LiTaRuSi (space group F-43m, cubic) by PET-OMat-S (machine-learned potential) (remark: without LO-TO splitting) -> maximum zone-center phonon frequency (no LO-TO splitting) 459 1/cm
BaSrMnO4 (space group I4mm, tetragonal) by vdW-DF (remark: doubtful) -> conduction-band effective mass 0.39 m0
MnSbS2Br (space group C2/m, monoclinic), -3% biaxial strain parallel to (001) by HSEsol -> computed energy gap 2.05 eV
ScInS2 (space group P63/mmc, hexagonal), (10-10) in-plane biaxial strain of +1%, no out-of-plane cell relaxation by r²SCAN -> computed energy gap 0.74 eV